First-principles data

r2SCAN+SOC + Boltzmann transport predicts that D022 Ni3Ta (remark: the same calculation in r2SCAN missed its lab check) has a ρ_ph along the a axis at 295 K of 8.81 μΩ cm, an electrical resistivity due to phonon scattering at 295 K, current along c of 11.9 μΩ cm and a direction-averaged phonon-limited resistivity at 295 K of 9.65 μΩ cm. r2SCAN + Boltzmann transport predicts that body-centered tetragonal indium has a ρ_ph along the a axis at 295 K of 9.81 μΩ cm, an electrical resistivity due to phonon scattering at 295 K, current along c of 10.5 μΩ cm and a direction-averaged phonon-limited resistivity at 295 K of 10.0 μΩ cm. PBEsol + Boltzmann transport predicts that ScNi2Ga in Fm-3m (remark: the same calculation in r2SCAN missed its lab check; the phonons aren't converged) has a phonon-limited electrical resistivity at 295 K of 19.4 μΩ cm, a phonon-limited electrical resistivity at 373 K of 24.6 μΩ cm and a phonon-limited electrical resistivity at 673 K of 44.2 μΩ cm. RPBE + Boltzmann transport predicts that LuPdIn in P-62m (remark: the same calculation in r2SCAN missed its lab check) has a ρ_ph along the a axis at 295 K of 56.5 μΩ cm, an electrical resistivity due to phonon scattering at 295 K, current along c of 25.7 μΩ cm and a direction-averaged phonon-limited resistivity at 295 K of 40.4 μΩ cm. RPBE + Boltzmann transport with electron-phonon scattering predicts that InRhLi2 in #216 (remark: the same calculation in r2SCAN missed its lab check) has a phonon-limited electrical resistivity at 295 K of 8.89 μΩ cm and a carrier mean free path of the electrons at 295 K, as the ρλ product over the electron-phonon resistivity of 12.6 nm. r2SCAN + Boltzmann transport gives VIr3 in Pm-3m (remark: this method missed its lab check) a phonon-limited electrical resistivity at 295 K of 10.7 μΩ cm, a phonon-limited electrical resistivity at 373 K of 13.9 μΩ cm and a phonon-limited electrical resistivity at 673 K of 26.4 μΩ cm. PBEsol + Boltzmann transport with electron-phonon scattering gives WC-type molybdenum monocarbide (remark: the same calculation in r2SCAN missed its lab check) a ρ_ph along the a axis at 295 K of 6.95 μΩ cm, an electrical resistivity due to phonon scattering at 295 K, current along c of 8.44 μΩ cm, an electron-phonon resistivity ρ_e-ph at 295 K (inverse of the orientationally averaged conductivity) of 7.38 μΩ cm and a carrier mean free path of the electrons at 295 K, as the ρλ product over the electron-phonon resistivity of 21.8 nm. r2SCAN+SOC + Boltzmann transport gives rock-salt lutetium monosulfide in #225 (remark: the same calculation in r2SCAN missed its lab check; the phonons aren't converged; the mean free path is too short for Boltzmann transport to be reliable) a phonon-limited electrical resistivity at 295 K of 27.8 μΩ cm, a phonon-limited electrical resistivity at 373 K of 35.3 μΩ cm and a phonon-limited electrical resistivity at 673 K of 62.7 μΩ cm. PBEsol + Boltzmann transport gives InTi2C MAX phase (remark: the same calculation in r2SCAN missed its lab check) a ρ_ph along the a axis at 295 K of 8.22 μΩ cm, an electrical resistivity due to phonon scattering at 295 K, current along c of 38.7 μΩ cm and a direction-averaged phonon-limited resistivity at 295 K of 11.1 μΩ cm. RPBE + Boltzmann transport predicts that AlAg2Li in #225 (remark: the same calculation in r2SCAN missed its lab check) has a phonon-limited electrical resistivity at 295 K of 5.32 μΩ cm, a phonon-limited electrical resistivity at 373 K of 6.87 μΩ cm and a phonon-limited electrical resistivity at 673 K of 12.7 μΩ cm. r2SCAN + Boltzmann transport with electron-phonon scattering gives ZrGa2-type TiAl2 (axes a < c < b) (remark: this method missed its lab check) a ρ_ph along the a axis at 295 K of 11.9 μΩ cm, a b-axis phonon-limited resistivity at 295 K of 16.7 μΩ cm, an electrical resistivity due to phonon scattering at 295 K, current along c of 22.0 μΩ cm, an electron-phonon resistivity ρ_e-ph at 295 K (inverse of the orientationally averaged conductivity) of 15.9 μΩ cm and a carrier mean free path of the electrons at 295 K, as the ρλ product over the electron-phonon resistivity of 11.7 nm. RPBE + Boltzmann transport gives C15 ScAl2 in #227 (remark: the same calculation in r2SCAN missed its lab check) a phonon-limited electrical resistivity at 295 K of 19.0 μΩ cm, a phonon-limited electrical resistivity at 373 K of 24.8 μΩ cm and a phonon-limited electrical resistivity at 673 K of 45.2 μΩ cm.